Calculated properties

Q: What does r2SCAN+rVV10 give for WMoS₂Te₂ (space group Pm)?
A: The mean density of states in a window of roughly ±0.4 eV centred on EF is 0.274 states/eV per atom.

Task: estimate the PBE result for Ru₂Ir₂Cu₃Al₇ (space group P4mm) ((100) plane strained biaxially by -1.2%).
Answer: mean density of states in a window of roughly ±0.4 eV centred on EF 0.291 states/eV per atom and average in-plane stress (tensile positive) -3.296 GPa